crystal & symmetry & system & functional & surface energy per unit area [J/m^2] \\
\hline
USbTe(100) slab & P4/nmm & 4.2 Å thick & GGA-PBEsol & 0.8 \\
CaCuSb(11-20) slab & P6_3/mmc & 8.8 Å thick & GAM & 0.6 \\